Simulation summary

| compound | space group | system | method | remark | result |
|---|---|---|---|---|---|
| Si(100)-(2×1), with one OH and one H on each dimer, and every OH on the same side of the row | - | reaction BuSH → SBu* + H* (by S-H scission, opening one of the surface's Si-Si bonds; BuSH = butanethiol), 1.18 nm² cell, gas at 10 Pa | transition-state theory on optB88-vdW//r2SCAN+rVV10 | r2SCAN+rVV10 missed its lab check on sticking probabilities; with estimated vibrations | log10 of the first-order rate constant for reaction of the adsorbed species, in s⁻¹, at 250 °C -3.4 |
| two-atom system of uncharged Sc and Sn in free space | - | lowest electronic state found, head-on collision, by centre-of-mass energy | scalar-relativistic PBE0 | not checked against measurements | classical turning point at 1 eV 2.073 Å; classical turning point at 3 eV 1.925 Å; classical turning point at 10 eV 1.688 Å; classical turning point at 30 eV 1.428 Å; classical turning point at 100 eV 1.121 Å; classical turning point at 300 eV 0.845 Å |
| reaction Ru(Me-amd)2(CO)2* → Ru(Me-amd)(CO)2* + Me-amd* on Ru(10-11) | - | Me-amd: N,N'-dimethylacetamidinate | rev-vdW-DF2 | a lower path, on which other bonds change too, may exist | Ru-N bond length in the transition state (breaking bond) 2.71 Å; TS imaginary mode frequency with a frozen slab (absolute value) 120 cm^-1; q_ads(TS), net Bader charge -1.31 e; ZPE(TS) − ZPE(reactant state) -0.03 eV |
| aqueous conversion of [La(HO2)(H2O)7]²⁺ (capped square antiprismatic, singlet, ligand bound by 1 O and 1 OH, protonated at coordinated O) to [La(HO2)(H2O)6]²⁺ (dodecahedral, singlet, ligand bound by 1 O and 1 OH, protonated at coordinated O) | - | balanced by liquid water; ligand, in any protonation state: peroxide | ωB97M-V/SMD//B3LYP-D4 with 12 explicit outer waters and a learned potential's vibrations | not checked against measurements; unsure by about 10 kJ/mol | ΔG° at 25 °C 21.0 kJ mol⁻¹ |
| amorphous SiO2 with 4.1 Si-CH3 per nm² | - | F atom (bonded to Hf; F-Hf 1.90 Å; one of 2 alike) of intact adsorbed HfF4, coverage 0.69 per nm² | r2SCAN on r2SCAN+rVV10 geometries | one small patch, and a learned potential made the glass | ground-state q_Bader(F) -0.69 e; q_Bader(F) with the core hole (hole charge included) 0.06 e; gain in QTAIM electron population of the adsorbate due to the core hole (exaggerates the charge transfer) 0.10; range of initial-state F 1s core-level shifts among like atoms (max − min) 0.26 eV |
| O-site vacancy in amorphous quaternary In–Ga–Zn–O, In:Ga:Zn = 4:2:3 | - | 168-atom sample no. 3 | HSE06 (relaxed in HSE06) + transition-state theory with r2SCAN prefactors | a learned potential made the glass; not checked against measurements; corrected for the glass's own relaxation | diffusion activation energy of the defect (charge state +2, 100–400 °C) 1.70 eV; base-10 logarithm of the diffusivity prefactor D_0 in cm²/s in the +2 charge state, 100–400 °C 0.1 |
| low-density a-InGaZnO4 model with ρ = 5.24 g·cm⁻³ | - | O atom (neighbours Ga at 1.84 Å (which has 4 O), Zn at 1.91 Å (4 O), Zn at 1.97 Å (5 O), In at 2.63 Å (4 O); H at 2.05 Å; 2.05 Å from the defect) at an O vacancy holding one H (charge -1; as H on metal; the missing O was bonded to 1 In, 2 Ga and 1 Zn; nearest metals Zn at 1.6 Å, In at 2.0 Å, Ga at 2.3 Å, In at 3.2 Å and Ga at 3.4 Å) | HSE06 on r2SCAN geometries | such values missed their lab check; a learned potential made the glass; it may ionize in a larger cell; metals trap two of the electrons, and in HSE06 such forms are almost never as stable as charge +1; the sign means little, as η is near 1 | oxygen-17 quadrupolar coupling C_Q 3.12 MHz; asymmetry parameter of the nuclear quadrupole interaction 0.86 |
| bilayer of PtSSe (S-Pt-Se from the bottom) on H-MoTe2 in AbA BaC stacking | - | sites lettered from the bottom, anions in capitals, strained to a common lattice | rev-vdW-DF2 | not checked against measurements; sensitive to the choice of valence shells | interlayer gap Δz between the interfacial atomic planes 3.120 Å |
| Cl-covered Si(001)-2×1, with one C atom just under the site | - | reaction H(g) + Cl* → HCl(g) (abstraction by a radical) at a surface Si atom, 2.36 nm² cell | transition-state theory on r2SCAN+rVV10 | this method missed its lab check on barriers | decadic logarithm of the rate per available site in 1/s, from the gas phase over the barrier, at 1 Torr and 400 °C 4.0; decadic logarithm of the rate per available site in 1/s, from the gas phase over the barrier, at 1 Torr and 600 °C 4.5; decadic logarithm of the rate per available site in 1/s, from the gas phase over the barrier, at 1 Torr and 800 °C 4.7; decadic logarithm of the rate per available site in 1/s, from the gas phase over the barrier, at 1 Torr and 1000 °C 4.9 |
| 4-layer MoS2 slab with stacking order AbA BcB CaC AbA | - | sites lettered from the bottom, anions in capitals, in an applied vertical field D/ε0, positive upward, atoms held fixed | HSE06 on r2SCAN+rVV10 geometries | not checked against measurements | theoretical bandgap (applied E-field = -2 V/nm) 1.220 eV; theoretical bandgap (applied E-field = 0 V/nm) 1.478 eV; theoretical bandgap (applied E-field = 2 V/nm) 0.983 eV |
| Hf0.5Zr0.5O2:Sr (Pca2₁, 6.25% cation-site substitution, 3.12% of O sites vacant for charge balance) | - | (111) film at 0% biaxial strain, one quasi-random Hf15Zr15Sr2O62 cell, single domain, axis 1 the long one and 3 along the polarization as counted from fluorite | r²SCAN | not checked against measurements | out-of-plane d33,f of a substrate-clamped film -4.15 pm/V |
| NH adsorbed on the Si-terminated (112) surface of tetragonal MoSi2 | - | - | RPBE//rev-vdW-DF2 | the same calculation in rev-vdW-DF2 missed its lab check | formation energy ΔE_f with respect to gaseous NH3 and H2 -0.12 eV |
| amorphous La2O3 on amorphous HfO2 | - | O atom (bonded to 2 Hf at 2.05 to 2.09 Å and 2 La at 2.47 to 3.07 Å; 0.4 Å into the amorphous HfO2 from the interface) in a stack | HSE06 | one small model of the interface | IAO partial charge on O in the ground state -0.77 e |
| 2-atom cobalt cluster supported on monolayer PtSe2 in the 1T phase | - | lowest form found, unreacted with the surface | HSE06+D3(BJ)//r2SCAN+rVV10 | the same calculation in r2SCAN+rVV10 missed its lab check; rests on an intact structure that is metastable against reacting with the surface | mean adsorption energy per atom relative to free atoms (positive = exothermic) 1.79 eV |
| hydroxylated monoclinic HfO2 (-111) facet with 2.3 terminal OH and 2.3 μ-OH groups per nm² | - | Hf atom (in C12H15HfO; bonded to O and 10 C, and to O of the surface) of the adsorbed product of the step O-Hf(MeCp)2(OMe)* + H2O → O-Hf(MeCp)2(OH)* + MeOH (earlier: Hf(MeCp)2Me(OMe) binds at O-H and loses Me as CH4), coverage 0.76 per nm² | PBEsol ΔSCF on r2SCAN+rVV10 geometries | its lab check passed, but had no case like this; its calibration, in a metal, may not carry over; the product may have lower forms; less sure for a transition metal in a compound | Hf 4f7/2 binding energy (referenced to the vacuum level of the adsorbate-free surface, calibrated to one measured line) 21.00 eV |
| an adatom of Ag on free-standing monolayer 2H-MoSe2 | - | - | HSE06 | - | maximum stable defect charge q_max 1 e; minimum stable defect charge q_min 0.00 e |
| gas-phase ion-pair formation e⁻ + SnMe2(NMe2) → SnMe(NMe2)⁺ + CH3⁻ + e⁻ | - | - | r2SCAN-D4//ωB97X-D3(BJ) | not checked against measurements | 0 K thermochemical limit for the reaction 8.62 eV |
| gaseous MoF2Cl3⁻ | - | triplet, anion of: trichlorodifluoromolybdenum | ωB97X-D3(BJ) | - | ZPE 0.217 eV; min. harmonic vib. freq. 93 cm^-1; highest harmonic vibrational frequency 687 cm^-1 |
| bare W(110) | - | reaction HfCp(NMe2)3 → C11H22HfN3* + H* (by C-H scission; HfCp(NMe2)3 = (cyclopentadienyl)tris(dimethylamido)hafnium) at a full inhibitor layer of butanal (bound by butanal → C4H7O* + ½ H2; 4.0 per nm²), less one molecule per cell,, 1.48 nm² cell, gas at 10 Pa | transition-state theory on optB88-vdW//r2SCAN+rVV10 | not checked against measurements; other bonds change too; with estimated vibrations | log10(r_net / s⁻¹) per site at 150 °C, competing reactions neglected -0.4; log10(r_net / s⁻¹) per site at 250 °C, competing reactions neglected -1.7; log10(r_net / s⁻¹) per site at 350 °C, competing reactions neglected -2.5 |
| the gas-phase dissociative electron attachment e⁻ + CuCl(NCMe) → CuCl⁻ + MeCN | - | NCMe: acetonitrile | PBE0-D3(BJ)//ωB97X-D3(BJ) | not checked against measurements | 0 K thermochemical limit for the reaction 0.42 eV |
| theta-Ga2Cu | - | r2SCAN structure | PBEsol + Boltzmann transport with a constant mean free path | the same calculation in r2SCAN missed its lab check; a component's sign depends on the scattering that is assumed | weak-field ordinary Hall coefficient at 295 K with the magnetic field along the a axis -0.314 ×10⁻¹⁰ m³/C; ordinary weak-field Hall coefficient at 295 K with the field along the c axis (negative for electron-like carriers) 0.468 ×10⁻¹⁰ m³/C; low-field ordinary Hall constant at 295 K, averaged over field directions (positive if hole-like) -0.053 ×10⁻¹⁰ m³/C |
| ZrO2:(La,Nb) in the polar Pca2₁ phase, on 6.25% and 6.25% of cation sites respectively | - | (001) film at -2% biaxial strain, one quasi-random Zr28La2Nb2O64 cell | HSE06 on r2SCAN+rVV10 geometries | not checked against measurements | theoretical band-gap energy (counting any defect levels) 4.64 eV |
| SiH adsorbed on Cu(111) | - | - | rev-vdW-DF2 | this method missed its lab check | formation energy ΔE_f with respect to gaseous SiH4 and H2 -0.07 eV |
| gaseous GeCl4(NMe3) | - | name: tetrachloro(trimethylamine)germanium | ωB97M-V//ωB97X-D3(BJ) | - | Cl 3p AO contribution to the ionized MO (vertical ionization) 99 %; rms radius of the hole orbital for vertical ionization 1.9 Å |
| InP (indium(III) phosphide) | - | P vacancy defect (VP), net spin 1 μB at charge 0 and 0 μB at charge -1 | HISS + one-dimensional multiphonon theory with HSE06 coupling | one charge is never the lowest (negative U); other routes probably dominate; such values missed their lab check badly, and real capture can be far faster | electron capture cross section by direct multiphonon emission at 300 K for the defect in charge state 0 3.2e-17 cm² |
| AuAl2 (purple gold) | Fm-3m, #225 | Au vacancy defect (VAu) | PBEsol + defect scattering theory | not checked against measurements; spin-orbit coupling would change it | specific residual resistivity (dilute limit) 6.25 μΩ cm per at.% |
| Hf0.5Zr0.5O2 in the polar orthorhombic Pca2_1 structure with Y replacing 6.25% and Ge replacing 3.12% of the cations, charge-balanced by vacancies on 1.56% of the O sites | - | stress-free, one quasi-random Zr15Hf14Y2GeO63 cell, uniform polarization reversal with the polar and spacer layers swapping roles | GGA-PBEsol | not checked against measurements | polarization switching barrier 38.4 meV per formula unit; energy of the switched state relative to the initial state, with the dopant sites unchanged 20.8 meV per formula unit; c-axis spontaneous polarization, half the polarization change on switching 46.9 μC/cm2 |
| an intermediate of the gas-phase ligand exchange NbF5 + AlCl3 → NbClF4 + AlCl2F | - | singlet, with both the old and the new bonds | ωB97X-D3(BJ) | - | relative entropy at 298 K and 1 bar (vs. separated reactants) -163.9 J/(mol K); Hirshfeld fragment charge (first reactant) 0.06 e |
| AlZr3 | Pm-3m, #221 | Zr self-interstitial (Zr(i)) | GGA-PBEsol | the same calculation in r2SCAN missed its lab check on diffusion in compounds; its lowest form is Zr on Al's site plus Al interstitial | activation energy for migration 0.50 eV; activation energy for diffusion (formation + migration), stoichiometric crystal at 300 °C 4.89 eV; diffusion barrier with the lowest metastable state along the pathway as the energy zero 0.43 eV |
| fluorinated α-Al2O3(0001), with 15.3 bridging F per nm², after replacing 0.7 O per nm² by 2 F each | - | removal of one surface atom as AlF3(g), 1.37 nm² cell | rev-vdW-DF2//r2SCAN+rVV10 | not checked against measurements; a rebuilt layer, which a real surface needn't reach; an upper bound | removal energy at the easiest site found, with any ligands taken from the surface 3.27 eV |
| otherwise H-covered Si(110) | - | reaction CH3* + H* → CH4(g) (recombinative desorption) at two top atoms that surface each other across a trough (Si-CH3 and Ge-H), 1.25 nm² cell | HSE06-D3(BJ)//r2SCAN+rVV10 with a ωB97M-V cluster correction | r2SCAN+rVV10 missed its lab check on barriers | activation barrier (from the start of the path) 3.07 eV |
| CaMgSi2O6 (amorphous) | - | reaction Si-O + H2O → Si-OH + H-O of one molecule with one Si-O bond, at one 1.61 Å bond picked for a low transition state, with the attacked Si bonded to 4 O, and the leaving O to 1 Si and 3 Ca at angles of 94°, 105° and 136° to the bond | PBE0-D3(BJ) on r2SCAN+rVV10 geometries | a learned potential made the glass; the highest of 2 saddles; the attacked bond doesn't fully break | theoretical transition-state band gap at Γ 6.71 eV |